Calculated properties

- ordered IrIn₁.₂₅Ga₀.₇₅ (P4̄3m), neutral antisite Ga on the In sublattice (Ga_In) (site 3 of 3), 48-site supercell, all Δμ = 0 relative to the elemental phases: DFT (r2SCAN) defect formation energy -0.6 eV
- rock-salt BaS, neutral Ba monovacancy (V_Ba), Ba-rich limit, 32-atom supercell: DFT-PBEsol (remark: doubtful: it includes the strain energy of another functional's geometry) defect formation energy 7.9 eV
- K2PdC2 (P-3m1), neutral Pd vacancy, 30-atom cell, from the pure elements: MS2 (remark: doubtful: it includes the strain energy of another functional's geometry) defect formation energy 0.9 eV
- Ti₃VSi₂C₂ (P3m1), neutral C monovacancy (v_C) (next to 6 Ti), 32-site supercell, all Δμ = 0 relative to the elemental phases: DFT (r2SCAN) defect formation energy 3.0 eV
- ordered Sn₀.₂₅Ge₀.₂₅Si₀.₅O₂ (C2), neutral O monovacancy (V_O) (site 2 of 4), 24-site supercell, all Δμ = 0 relative to the elemental phases: PBE+D3(BJ) (remark: doubtful: it includes the strain energy of another functional's geometry) defect formation energy 3.4 eV
- rock-salt MgSe (Fm3̄m), neutral Mg self-interstitial (Mgᵢ), Se-rich limit, 32-atom supercell: DFT-PBEsol defect formation energy 6.2 eV
- Cd3HgZn4Se8 (R3m), neutral Zn vacancy (site 2 of 2), 32-atom cell, from the pure elements: MACE-MPA-0 (machine-learned potential) defect formation energy 2.2 eV
- 1T-PtSe₂, neutral Pt monovacancy (V_Pt), biaxially strained by -2% in the (0001) plane, supercell of 27 atoms, selenium-rich: DFT-PBE (remark: doubtful: it includes the strain energy of another functional's geometry) defect formation energy 0.8 eV
- BaZnAsF (P4/nmm), neutral Ba monovacancy (V_Ba), 32-site supercell, all Δμ = 0 relative to the elemental phases: DFT-PBE (remark: doubtful: it includes the strain energy of another functional's geometry) defect formation energy 5.8 eV
- CdInAlO₄ (R3m), neutral antisite In on the Al sublattice (In_Al), 28-site supercell, all Δμ = 0 relative to the elemental phases: r2SCAN+rVV10 (remark: doubtful: it includes the strain energy of another functional's geometry) defect formation energy 3.8 eV
- ordered Ge₀.₉Si₀.₁ (Cm), neutral Ge monovacancy (V_Ge) (site 5 of 9), Si-rich limit, 30-atom supercell: DFT (LDA) (remark: doubtful) defect formation energy 2.1 eV
- half-Heusler NiMnSb (F4̄3m), neutral antisite Mn on the Ni sublattice (Mn_Ni), 24-site supercell, all Δμ = 0 relative to the elemental phases: PET-OMat-S (machine-learned potential) defect formation energy 1.2 eV
- In₂GaAsSb₂ (Pmn2₁), neutral antisite In on the Ga sublattice (In_Ga), 24-site supercell, all Δμ = 0 relative to the elemental phases: DFT (LDA) (remark: doubtful: it includes the strain energy of another functional's geometry) defect formation energy 0.1 eV
- Mg6SiGe2 (Immm), neutral Si interstitial, 36-atom cell, from the pure elements: PET-OMat-S (machine-learned potential) defect formation energy 2.1 eV
- O3-NaScO2 (R-3m), neutral O vacancy, 28-atom cell, from the pure elements: DFT-PBE (remark: doubtful: it includes the strain energy of another functional's geometry) defect formation energy 6.9 eV
- TiSn₃S₄Se₄ (P3m1), neutral Se monovacancy (V_Se) (site 3 of 4), 36-site supercell, all Δμ = 0 relative to the elemental phases: PBE+D3(BJ) defect formation energy 1.3 eV